First-principles data

LAK predicts that a neutral W vacancy in HfWZn4 [F-43m] (24-atom cell) (remark: doubtful: the average over energy may be far from the value at the Fermi level itself, and can even change the other way) has a DOS near E_F (about ±0.4 eV) of 0.452 states/eV per atom.